When Hg2Se2U (space group C2/m, No. 12) is calculated with r2SCAN+rVV10, the magnetization M is 0.50 μ_B/atom. We ran r2SCAN+rVV10 shifted to the HSE06 gap on C9H10O4 (space group P21, No. 4) and found that its refractive index n along [010] at λ = 589 nm is 1.63, its RI at 589 nm (vibration direction 45° from a) is 1.74 and its n at 589 nm along the indicatrix axis 21° from the crystallographic c axis is 1.77. When Al3Mg2 (space group R-3m, No. 166) is calculated with r2SCAN, the imaginary dielectric function ε2 (interband only) at 0.5 eV is 161, the imaginary dielectric function ε2 (interband only) at 0.75 eV is 124, the imaginary dielectric function ε2 (interband only) at 1 eV is 80, the imaginary dielectric function ε2 (interband only) at 1.25 eV is 46, the imaginary dielectric function ε2 (interband only) at 1.5 eV is 30 and the imaginary dielectric function ε2 (interband only) at 2 eV is 18. When AcTeF (space group P63/mmc) is calculated with r2SCAN+rVV10, the formation energy from the elements is -3.17 eV/atom. When K3Pu3Se8Sn (space group R-3m, No. 166) is calculated with r2SCAN+rVV10, the Sn–Se nearest-neighbor distance is 2.79 Å, the Pu–Se nearest-neighbor distance is 2.91 Å and the K–Se nearest-neighbor distance is 3.28 Å. When Ga2Zr (space group I41/amd, No. 141) is calculated with r2SCAN, the 450 nm reflectance is 56 %, the 550 nm reflectance is 55 %, the 633 nm reflectance is 52 % and the 650 nm reflectance is 53 %. When Zr2RhGa2 (space group P4/mbm) is calculated with r2SCAN, the abs. cross section per particle volume (small sphere in water, 400–700 nm) is 12 μm²/μm³ and the abs. cross section per particle volume (small sphere in water, 700–1350 nm) is 5.3 μm²/μm³. When CaAgAu2Al2 (space group P-3m1) is calculated with r2SCAN, the 4d-projected electron count per Ag site in the occupied bands is 9.8, the occupied Ag 4d band centre relative to EF is -5.42 eV, the 5d-projected electron count per Au site in the occupied bands is 9.6, the occupied Au 5d band centre relative to EF is -5.42 eV, the 3p-projected electron count per Al site in the occupied bands is 2.6 and the occupied Al 3p band centre relative to EF is -3.41 eV. We ran r2SCAN on Cu3Zn2Zr (space group P63/mmc, No. 194) and found that its mean atoms-in-molecules (AIM) charge on Zr is 1.61 e, its mean atoms-in-molecules (AIM) charge on Cu is -0.52 e and its mean atoms-in-molecules (AIM) charge on Zn is -0.02 e. We ran r2SCAN on IrPtW2 (space group Pmm2, No. 25) and found that its shear modulus G is 192 GPa, its Young's modulus of elasticity is 486 GPa, its Poisson's ratio ν is 0.26, its D_calc is 20.8 g/cm³, its K is 342 GPa and its elastic anisotropy (universal index) is 0.11. When Br4Hg2Pa (space group C2/m, No. 12) is calculated with r2SCAN+rVV10, the splitting between the top valence band and the next same-spin band is 0.10 eV. When Ba2Cu6P5 (space group I4/mmm, No. 139) is calculated with r2SCAN, the mean atoms-in-molecules (AIM) charge on Ba is 1.34 e, the mean atoms-in-molecules (AIM) charge on Cu is 0.28 e and the mean atoms-in-molecules (AIM) charge on P is -0.88 e.